Simulation summary

When TaAs (P-6m2) is calculated with r2SCAN+rVV10, the density is 12.36 g/cm3, the decomposition energy (negative if stable) is -65 meV per atom, the crystal binding energy relative to isolated atoms is 6.32 eV/atom and the DOS(E_F) is 0.14 per eV per atom.

We ran r2SCAN+rVV10 on Bi2SnS5 (Pbam) and found that its cell volume per atom is 22.7 Å^3/atom.

When the (210) surface of Nb3MoMn8Sn4 (Pm-3m) is calculated with r²SCAN, the surface energy γ is 1.45 J m-2.

We ran r²SCAN on Nb5N2 (P-1) and found that its cell volume per atom is 14.3 Å^3/atom.